Computed values

MoSSe in P-6m2, no. 187, (0001)-plane biaxial strain: -2.25%
functional: PBE+D3(BJ)
perpendicular strain ε⊥ along the (0001) normal: 0.856 %

ordered SnS0.5Se1.5 in P3m1, no. 156, (0001)-plane biaxial strain: -2.25%
functional: PBE+D3(BJ)
perpendicular strain ε⊥ along the (0001) normal: 2.183 %

Ge4SnC3 in P3m1, no. 156, (0001)-plane biaxial strain: +1.5%
functional: DFT-PBE
perpendicular strain ε⊥ along the (0001) normal: -0.466 %

WPb2 in P6222, no. 180, (0001)-plane biaxial strain: -1%
functional: DFT-PBEsol
perpendicular strain ε⊥ along the (0001) normal: 0.850 %

W4S3Se5 in P3m1, -1% biaxial strain in the (0001) plane
functional: r2SCAN+D3(BJ)
perpendicular strain ε⊥ along the (0001) normal: 0.391 %

VTaCSi in R3m, +2.4% biaxial strain in the (0001) plane
functional: DFT-PBE
perpendicular strain ε⊥ along the (0001) normal: -2.687 %

Li4NCl in R-3m, -1% biaxial strain in the (0001) plane
functional: DFT-PBEsol
perpendicular strain ε⊥ along the (0001) normal: 0.425 %

CaAgAs in P-62m, +1.6% biaxial strain in the (0001) plane
functional: DFT-PBE
perpendicular strain ε⊥ along the (0001) normal: -1.088 %

Sc2Ta2Al3 in P6/mmm, no. 191, (0001)-plane biaxial strain: -0.5%
functional: DFT-PBEsol
perpendicular strain ε⊥ along the (0001) normal: 0.217 %

Ag3Cu2In in P-6m2, no. 187, (0001)-plane biaxial strain: +1.5%
functional: DFT-PBE
perpendicular strain ε⊥ along the (0001) normal: -1.109 %

ordered InSe0.75S0.25 in P3m1, no. 156, (0001)-plane biaxial strain: +1.2%
functional: PBE+D3(BJ)
perpendicular strain ε⊥ along the (0001) normal: -0.993 %

NiIn2SnO6 in P-6m2, +2.4% biaxial strain in the (0001) plane
functional: DFT-PBEsol
perpendicular strain ε⊥ along the (0001) normal: -2.195 %

Sb2Se2Te in R3m, no. 160, (0001)-plane biaxial strain: +1%
functional: PBE+D3(BJ)
perpendicular strain ε⊥ along the (0001) normal: -1.092 %

RbLaS2 in R-3m, +1% biaxial strain in the (0001) plane
functional: DFT-PBE
perpendicular strain ε⊥ along the (0001) normal: -0.726 %

L11 NiCu, (0001)-plane biaxial strain: +1%
functional: DFT-PBEsol
perpendicular strain ε⊥ along the (0001) normal: -0.645 %

SnSi3C2Ge2 in P3m1, -1% biaxial strain in the (0001) plane
functional: DFT (LDA)
perpendicular strain ε⊥ along the (0001) normal: 0.407 %